Computed values

stannite-type Cu₂CdSiTe₄ by HSEsol -> atomic volume 27.2 Å^3/atom
SrCu₂Sn₂ (C2/m, #12) by r²SCAN+rVV10 -> atomic volume 22.0 Å^3/atom
SrNiAl₄ (Pmma, #51) by r²SCAN -> atomic volume 19.0 Å^3/atom
AgMgGaSe₃ (Cm, #8) by r²SCAN+rVV10 -> atomic volume 25.1 Å^3/atom